Simulation summary

Au6Ag5Cu (Immm, No. 71) / DFT-LDA / average DOS within approximately ±0.4 eV of the Fermi level 0.266 states/eV per atom
ordered NbMnNiAl0.25Ga0.75 (P-43m, No. 215) / HSE / theoretical bandgap 0.00 eV
SrCuSn2, slab model of the (001) surface, ≈9 Å thick, Sn → Al substitution at the outermost Sn sites / r²SCAN / E_vac − E_F 3.63 eV
RuCoNiAl, slab model of the (100) surface, thickness ≈ 7 Å / HSE12s / average DOS within approximately ±0.2 eV of the Fermi level 0.208 states/eV per atom / spin polarization near E_F 36.79 % / largest on-site spin moment 2.405 μB
(100)-oriented CrRu2 surface (C2/m, No. 12), 18.5 Å thick film / GGA-PBEsol / average DOS within approximately ±0.2 eV of the Fermi level 1.074 states/eV per atom
MgZn2-type Na2Ba, neutral N interstitial, supercell of 36 atoms, under barium-rich conditions / r²SCAN+SOC (remark: doubtful: it includes the strain energy of another functional's geometry) / energy of formation -0.45 eV
(001)-oriented chromium(II) bromide surface (P42/mnm, No. 136), 9.4 Å thick film / PBEsol+U / theoretical bandgap 0.71 eV
CaCrO3, slab model of the (001) surface, ≈8 Å thick, O → S substitution at the outermost O sites / HSE (remark: doubtful) / E_vac − E_CBM 5.36 eV
(100)-oriented RhAl8 surface (I4/mmm, No. 139), 8.4 Å thick film / r²SCAN / mean nearest-neighbour distance 2.674 Å / distance between the top and bottom atomic planes of the slab 6.840 Å / minimum interatomic distance 2.627 Å
CdZn4S2Se3 (Imm2), I substituting for S (next to 4 Zn), 1 in 6 / r²SCAN / a-axis length 4.036 Å / b-axis length 4.060 Å / cell parameter along the c axis 28.81 Å / average bond length at the dopant site (4 nearest neighbors) 2.814 Å / relative change in volume per atom 4.775 %
ScGaMgO4 (R3m, No. 160), Ag replacing Mg, 1/4 substitution / r²SCAN / energy of substitution 6.90 eV
Cu2GaBSe3S (Pm, No. 6) / PET-MAD-S 1.6 (machine-learned potential) / Voigt–Reuss–Hill shear modulus 35.79 GPa / Hill-averaged Young's modulus 92.76 GPa / highest zone-center phonon frequency of the computed cell 703.5 cm⁻¹ / ΔH_mix relative to Cu2GaBSe4 (Ama2) and Cu2GaBS4 (Ama2) 3.233 meV/atom / Poisson's ratio ν_H in the Hill approximation 0.296 / aggregate compressional wave velocity V_P 4.820 km s⁻¹
SrPdF5 (C2/c, No. 15), Au replacing Pd, 25% Au-doped / HSE (remark: doubtful: a missing or small moment may come from starting with too little spin, or none) / total magnetic moment per cell 1 μB / largest on-site spin moment 0.620 μB
(100)-oriented ordered In0.2Al0.8P surface (I-4, No. 82), 13.1 Å thick film / r²SCAN / IP 5.25 eV
MgCuMn3O8 (C2/m, No. 12), Sb replacing Mn (site 1 of 2), 1/6 substitution / r²SCAN / average DOS within approximately ±0.4 eV of the Fermi level 0.236 states/eV per atom / spin polarization near E_F -7.93 % / total magnetic moment per cell 16.06 μB / largest on-site spin moment 3.713 μB
Sr10Bi4O3 (I4/mmm, No. 139), neutral Sr-site vacancy (site 2 of 4), calculated in a cell of 34 atoms / r²SCAN+D3(BJ)+SOC (remark: doubtful) / average DOS within approximately ±0.4 eV of the Fermi level 0.310 states/eV per atom